DFT results

| Crystal | Symmetry | System | Theory | Remark | E_trap [eV] |
|---|---|---|---|---|---|
| O2SSeSr2Zn2 | P3m1 | self-trapped hole | r2SCAN | no self-trapped carrier was found | 0.00 |
| TmPtSb | F-43m | self-trapped electron | r2SCAN | no self-trapped carrier was found | 0.00 |
| TbPtSb | F-43m | self-trapped hole | r2SCAN | no self-trapped carrier was found | 0.00 |
| ordered Hg0.25Cd0.75Te | I-42m | self-trapped hole | r²SCAN+rVV10 | no self-trapped carrier was found | 0.00 |